Computed values

Calculations on the gas-phase dissociation SnEtCl2 → SnEtCl + Cl with B2GP-PLYP-D3(BJ)//ωB97X-D3(BJ) (remark: not checked against measurements) yield a bond dissociation energy at 0 K of 2.56 eV.
Calculations on the gas-phase bond fission of InCl2(OSiH3) yielding InCl(OSiH3) + Cl with CCSD(T)//ωB97X-D3(BJ) (remark: not checked against measurements) yield a bond dissociation energy at 0 K of 3.69 eV.
With r²SCAN-D4//ωB97X-D3(BJ), we obtain for the gas-phase dissociation SiCl3 → SiCl2 + Cl (remark: not checked against measurements) a bond dissociation energy at 0 K of 3.14 eV.
Calculations on the dissociation of gaseous GaCl(AsH3) into GaCl and AsH3 with CCSD(T)//ωB97X-D3(BJ) (remark: not checked against measurements) yield a bond dissociation energy at 0 K of 0.08 eV.
With B2GP-PLYP-D3(BJ)//ωB97X-D3(BJ), we obtain for the gas-phase dissociation MnI → Mn + I (remark: not checked against measurements; includes a large, rough spin-orbit shift) a bond dissociation energy at 0 K of 2.19 eV.
Calculations on the gas-phase bond fission of ScCl2Br yielding ScClBr + Cl with ωB97M-V//ωB97X-D3(BJ) (remark: not checked against measurements; unsure, as CCSD(T) disagrees) yield a bond dissociation energy at 0 K of 5.05 eV.
With ωB97M-V//ωB97X-D3(BJ), we obtain for the dissociation of gaseous IrH(CO)2 into IrH(CO) and CO (remark: not checked against measurements) a bond dissociation energy at 0 K of 2.00 eV.
With B2GP-PLYP-D3(BJ)//ωB97X-D3(BJ), we obtain for the gas-phase bond fission of SiHCl3 yielding SiHCl2 + Cl (remark: not checked against measurements) a bond dissociation energy at 0 K of 4.65 eV.
Calculations on the gas-phase bond fission of AsO2Br yielding AsO2 + Br with ωB97M-V//ωB97X-D3(BJ) (remark: not checked against measurements) yield a bond dissociation energy at 0 K of 1.98 eV.
With PBE0-D3(BJ)//ωB97X-D3(BJ), we obtain for the gas-phase dissociation Rh(allyl)(CO)3 → Rh(CO)3 + allyl (remark: not checked against measurements) a bond dissociation energy at 0 K of 2.21 eV.
Calculations on the dissociation of gaseous MoF5(OH) into MoF5 and OH with CCSD(T)//ωB97X-D3(BJ) (remark: not checked against measurements; some of this molecule's thresholds have a large triples correction) yield a bond dissociation energy at 0 K of 2.87 eV.
Calculations on the gas-phase dissociation SiHEt3 → SiEt3 + H with r²SCAN-D4//ωB97X-D3(BJ) (remark: not checked against measurements) yield a bond dissociation energy at 0 K of 3.80 eV.